Computed values

Task: estimate the SevenNet-0 (machine-learned potential) result for Cr substituting for vanadium (Cr_V) in a sheet of HfVS2Se2 (on 1 of 6 sublattice sites).
Answer: substitution energy 0.53 eV

Q: What does DFT-PBEsol give for HfZrNi4 [F-43m]?
A: The D(E) averaged from about 0.4 eV below to about 0.4 eV above EF is 0.908 states/eV per atom.

Task: estimate the MS1 result for Zr2N [I41/amd, No. 141].
Answer: D(E) averaged from about 0.2 eV below to about 0.2 eV above EF 0.397 states/eV per atom

Task: estimate the optB86b-vdW result for a (110)-oriented Sc8RuCu2 surface [C2/m, No. 12] (13.4 Å thick film).
Answer: D(E) averaged from about 0.2 eV below to about 0.2 eV above EF 1.091 states/eV per atom